DFT results

Calculations on zirconium titanate (space group Pmmm) (+2% uniaxial strain parallel to [001]) with r²SCAN (remark: doubtful) yield a conduction-band effective mass of 1.16 m_e. With PBEsol, we obtain for TBCCO-2201 (space group I4/mmm) (-0.5% uniaxial strain parallel to [001]) a calculated electronic band gap of 0.0 eV. With PBE, we obtain for Ga1 In5 N6 (space group Pm) a crystal density of 6.604 g/cc, an average nearest-neighbor distance ⟨d$_{NN}$⟩ of 2.107 angstrom, a lattice constant a of 6.080 angstrom, a cell parameter along the b axis of 3.502 angstrom, a c-axis lattice parameter of 8.596 angstrom and a β (conventional cell) of 90.07 degrees. With HSE06@PBE, we obtain for InSbSe2Te (space group R3m) (-2% biaxial strain in the (0001) plane) (remark: doubtful: the step to a band edge, which was taken from another method's bands, may not hold here) a calculated E$_g$ (direct) of 0.469 eV.